- MgK2SiTeSe3 (Cm), on the lattice of MgTl2SiTeSe3: DFT-LDA effective mass of electrons 0.45 m_e
- tetragonal Fe3 Mn2 Ni3 Pt2 (P4/mmm, No. 123): r2SCAN meta-GGA (remark: doubtful) net magnetic moment μ 0.5 μ_B/atom
- monoclinic Cd2 Hg1 S4 Zn1 (Pm, No. 6): r2SCAN meta-GGA volume per atom 24 Å³/atom
- tetragonal Cr3 Ta5 (P4/mmm, No. 123): rVV10 mean density of states in a window of roughly ±0.2 eV centred on EF 1.167 states/eV per atom
- cubic O8 Ti1 Zr3 (P-43m, No. 215): PBEsol+DMFT max. long-lived d moment (PM state) 0.000 Bohr magnetons, largest instantaneous d-electron local moment 1.181 Bohr magnetons
- orthorhombic Ag3 Bi1 In1 Sn3 (Pmm2, No. 25), at 4.5 gigapascals: DFT (PBEsol) crystal density 9.608 g/cc, mean nearest-neighbour (NN) spacing 2.953 Å, first-shell ⟨d⟩ at the Ag site 2.995 Å
- Pt3Al (Pm-3m), +2% biaxial strain in the (111) plane: optB88-vdW volume per atom 15 Å³/atom
- orthorhombic Co4 Ni3 Pt1 (Pmm2, No. 25): BLYP (remark: doubtful: it includes the strain energy of another functional's geometry) enthalpy of formation 0.1 eV/atom
- monoclinic F8 Lu1 Sr1 Y1 (C2/m, No. 12): DFT (PBEsol) (remark: doubtful) hole effective mass mh* harmonically averaged over directions 6.082 m_e
- tetragonal Ag8 La10 Li1 Zn1 (I4/mmm, No. 139): SevenNet-0 (machine-learned potential) enthalpy of formation -0.2 eV/atom
- monoclinic C14H8N2 (P2_1, No. 4), at 3 gigapascals: rVV10 (remark: doubtful: this method may have relaxed the cell to another structure than the given one) effective mass of electrons 2.08 m_e
- trigonal C3 N3 Nb5 W1 (P3m1, No. 156), -2.25% (10-10) biaxial strain, out-of-plane dimension fixed: DFT (PBEsol) mean density of states in a window of roughly ±0.4 eV centred on EF 0.358 states/eV per atom, E_strained − E_unstrained 30.36 meV/atom, average of the two in-plane principal stresses (tension taken as positive) -20.75 GPa
- monoclinic Ag1 Li5 Se4 (C2/m, No. 12): HSE06 hybrid DFT (remark: doubtful: it includes the strain energy of another functional's geometry) enthalpy of formation -0.9 eV/atom
- Nb4MnRu (Pmmn): DFT-LDA mean density of states in a window of roughly ±0.4 eV centred on EF 0.781 states/eV per atom
- trigonal Hg3 Mg2 S6 Zn1 (P3m1, No. 156), at 1 gigapascals: HSE06 hybrid DFT calculated E_gap 1.5 eV
- tetragonal Hf3 Mn2 Pd1 (P4/mmm, No. 123): DFT (PBEsol) volume per atom 16 Å³/atom